Calculated properties

crystal & space group & system & experiment & method & result \\
\hline
wurtzite CdTe & P63mc & (11-20) surface, 9.2 Å film & CdTe (zinc blende, F-43m): electron affinity = 4.3 eV & LDA & electron affinity 4.12 eV \\
rutile VO2 & - & (100) facet, 11.3 Å thin film & - & PBE & density of states within about 0.2 eV of the Fermi level 0.651 states/eV per atom \\
tetragonal hafnium zirconium titanium nitride Hf2ZrTiN4 & I4/mmm & carbon-for-nitrogen substitution (next to 2 Hf, 2 Ti and 2 Zr), 1/16 substitution & - & PBEsol & lattice constant a 4.458 Å; lattice constant c 8.912 Å; mean distance from the doped site to its 6 nearest neighbours 2.202 Å; change in volume per atom 0.482 % \\
orthorhombic Pt2Pd3 intermetallic & Immm & (010) facet, 7.9 Å thin film & - & PBEsol & surface energy 2.17 J/m² \\